{"compound": "Li4CuNCl2", "space_group": "Immm", "system": "(100) slab, 9.0 Å film", "method": "r²SCAN+D3(BJ)", "work function [eV]": 3.07}
{"compound": "ZrSnS4", "space_group": "C2/m", "system": "2D sheet, 2 layers", "method": "HSE06+D3(BJ)", "ionization energy [eV]": 7.26}